DFT results

formula & symmetry & case & method & theoretical band gap [eV] \\
\hline
tetragonal ZrCaN2 & P4/nmm & - & DSH & 3.04 \\
tetragonal ZnMg4O5 & I4/mmm & +1.2% equibiaxial strain in (001) & HSE06 hybrid DFT & 4.62 \\
orthorhombic Al4GaIn3La2 & Amm2 & - & HSE06 hybrid DFT & 0.00 \\
tetragonal AuLiCs2F6 & I4/mmm & under +2.25% shear between [110] and [001] & rev-vdW-DF2 & 1.81 \\
hexagonal AlAu2Mg & P63/mmc & - & HISS+SOC & 0.00 \\
GaAlAsSb & R3m & - & HISS+SOC & 0.44 \\
cubic ThCdF6 & Fm-3m & at the lattice parameters of CaThF6 & HISS & 8.43 \\
monoclinic Pt2S2SeTe & Pm & under +2.25% shear between [010] and [100] & DFT-LDA & 0.00 \\